Computed values

PET-OMAD-S (machine-learned potential) gives a (010)-oriented surface of indium gallium aluminum arsenide InGa2Al3As6 (space group Cm) (film thickness 6.1 Å) a surface energy per unit area of 0.71 J m-2.
GGA-PBEsol predicts that a (110)-oriented surface of magnesium zinc oxide Mg4ZnO5 (space group C2/m) (film thickness 8.5 Å) has a surface energy per unit area of 2.41 J m-2.
GGA-PBEsol predicts that a (001)-oriented surface of Fe2CoNi intermetallic (space group Cmcm) (film thickness 4.0 Å) has a surface energy per unit area of 2.32 J m-2.
MACE-MPA-0 (machine-learned potential) predicts that the (010) surface of Ni2GeSi (space group Pmc21) (11.2 Å film) has a surface energy per unit area of 1.86 J m-2.
r²SCAN gives a (100)-oriented surface of titanium vanadium oxide TiVO4 (space group P-421m) (film thickness 9.1 Å) (remark: doubtful: it includes the strain energy of another functional's geometry) a surface energy per unit area of 0.73 J m-2.
SevenNet-l3i5 (machine-learned potential) predicts that a (110)-oriented surface of scandium indium aluminum nitride Sc3InAlN5 (space group I4mm) (film thickness 8.9 Å) has a surface energy per unit area of 0.77 J m-2.
GGA-PBEsol gives the (100) surface of marcasite-type FeSe2 (space group Pnnm) (16.5 Å film) a surface energy per unit area of 1.79 J m-2.
PET-OMat-S (machine-learned potential) predicts that a (100)-oriented surface of strontium zirconium titanium oxide Sr2ZrTiO6 (space group I4/m) (film thickness 5.7 Å) has a surface energy per unit area of 0.82 J m-2.
SevenNet-l3i5 (machine-learned potential) gives a Zn4SSeTe2(010) slab (space group Cm) (film thickness 4.2 Å) a surface energy per unit area of 0.19 J m-2.
DFT-LDA predicts that a (010)-oriented surface of Fe3CoPdNi intermetallic (space group Amm2) (film thickness 7.3 Å) (remark: doubtful: it includes the strain energy of another functional's geometry) has a surface energy per unit area of 2.98 J m-2.
PET-OMat-S (machine-learned potential) predicts that a (010)-oriented surface of iron nickel silicide Fe3NiSi2 (space group Amm2) (film thickness 5.8 Å) has a surface energy per unit area of 1.52 J m-2.
GGA-PBE predicts that an AuCoGeSi(100) slab (space group Pmn21) (film thickness 5.4 Å) (remark: doubtful: it includes the strain energy of another functional's geometry) has a surface energy per unit area of 1.12 J m-2.
GGA-PBEsol gives a (10-10)-oriented surface of MgAl intermetallic (space group R-3m) (film thickness 10.5 Å) a surface energy per unit area of 0.87 J m-2.
GGA-PBEsol predicts that a (001)-oriented surface of ruthenium oxide RuO2 (space group P42/mnm) (film thickness 6.2 Å) has a surface energy per unit area of 1.97 J m-2.
MACE-MPA-0 (machine-learned potential) predicts that a (100)-oriented surface of lithium beryllium arsenide LiBeAs (space group P4/nmm) (film thickness 3.7 Å) has a surface energy per unit area of 0.61 J m-2.
rev-vdW-DF2 gives a (010)-oriented surface of indium gallium aluminum phosphide In3GaAlP5 (space group Imm2) (film thickness 8.1 Å) (remark: doubtful: it includes the strain energy of another functional's geometry) a surface energy per unit area of 0.83 J m-2.